Simulation summary

r²SCAN run on ZrO2 (Pca2₁) doped with Ti at 6.25% of the cation sublattice, (001) film at +2% biaxial strain, one quasi-random Zr30Ti2O64 cell, uniform polarization reversal through the tetragonal structure (remark: not checked against measurements; the tetragonal structure is no minimum here, so the path may pass by others) finished: relative energy of the reversed state (initial state = 0, dopants not redistributed) = 3.9 meV per formula unit, Ps = ΔP/2 along the c axis = 37.8 μC cm⁻²